DFT results

Formula  Symmetry  System  Functional  Remark  Ionization energy [eV]  expt.
ZrMoO4  I41/amd  (110) surface, 5.3 Å film  HISS  -  5.61  -
CaBi2F8  -  (100) film, about 8 Å thick (on the ordered crystal's own axes), with Cl for the outermost F  DFT (r2SCAN)  -  5.60  -
(110) OSY surface  No. 64  slab thickness = 5.1 Å  DFT (r2SCAN)  -  4.94  -
GeP  -  As replacing P in a sheet, 1-in-18 replacement  DFT (PBEsol)  -  5.77  -
(010) BiS6Sc3 surface  No. 11  slab thickness = 7.5 Å  DFT (r2SCAN)  -  6.02  -
TlO3Cl  R3m  (11-20) surface, 8.9 Å film  HSEsol  -  7.65  -
(100) Br2Cl4Cs2V surface  No. 139  slab thickness = 11.0 Å  hybrid DFT (HSE06)  -  7.36  -
Hf2Se8SnV  No. 10  atomically thin sheet, 1-layer slab  HSE06+D3(BJ)  not the ground state  5.92  -
(010) Pb6Se5Te surface  No. 12  slab thickness = 13.1 Å  DFT-LDA  -  4.83  -
Fe2O7PV  -  slab cut parallel to the (010) plane, approximately 8 Å in thickness, {11-20}-oriented with respect to the parent hexagonal axes  hybrid DFT (HSE06)  doubtful: this k-mesh is coarse for a metal  5.85  -
YbBr2  Pnnm  (010) surface, 6.8 Å film  DFT (r2SCAN)  4f levels left out  7.66  -
Bi2Se2Te  -  S substituting for Se (3-fold site) in a sheet, 12.5% S  hybrid DFT (HSE06)  doubtful  5.81  -
(110) γ-CuI surface  -  slab thickness = 6.3 Å  BLYP  -  4.66  CuI (F-43m): ionisation energy 5.2 eV
(11-20) Br6SnZr surface  No. 148  slab thickness = 10.2 Å  DFT (r2SCAN)  -  6.88  -
(11-20) AlBiS2 surface  No. 166  slab thickness = 7.0 Å  r2SCAN+SOC  -  5.05  -
(001) InNa5O4 surface  No. 59  slab thickness = 10.9 Å  r2SCAN+rVV10  -  4.60  -
BaZnTiSe4  P4/nbm  (100) surface, 12.2 Å film  DFT (r2SCAN)  -  6.04  -
ZnTeMoO6  P21212  sheet, 1 layer  TM  -  7.81  -
O7Sr2V2  -  slab cut parallel to the (110) plane, ~12 Å thick, indexed on the ordered crystal's axes  hybrid DFT (HSE06)  -  7.22  -
Ag3AsS4  I-42m  (100) surface, 11.3 Å film  DFT (r2SCAN)  -  6.15  -
(0001) BiO3Y surface  No. 148  slab thickness = 9.8 Å  DFT-LDA  -  6.51  -
CsZnAs  C2/m  (010) surface, 8.3 Å film  hybrid DFT (HSE06)  -  2.83  -
Na3Sr2CaSb2Bi  Amm2  (010) surface, 7.0 Å film  HISS  -  3.17  -
(100) AuBr4Fr5 surface  No. 139  slab thickness = 10.3 Å  DFT (PBEsol)  -  4.47  -
(010) FeO6Ta2 surface  No. 12  slab thickness = 3.8 Å  DFT (r2SCAN)  -  4.09  -
SSb2Sc2Te5  -  atomically thin sheet  DFT (PBEsol)  doubtful  5.11  -
Pt3Se10Zr2  No. 12  atomically thin sheet, 1-layer slab  DFT-LDA  -  5.51  -
(100) theta-Al2O3 surface  -  slab thickness = 22.9 Å  DFT-LDA  -  7.03  -
(11-20) ordered Hg0.4Zn0.6Te surface  No. 160  slab thickness = 8.8 Å  HSEsol  -  5.61  -
(100) ordered InP0.2As0.8 surface  No. 44  slab thickness = 8.5 Å  DFT-LDA  -  5.15  -
(100) La2OSe2 surface  No. 36  slab thickness = 4.2 Å  hybrid DFT (HSE06)  -  6.37  -
GaIn3Se2Te2  -  atomically thin sheet  vdW-DF-cx  doubtful  5.72  -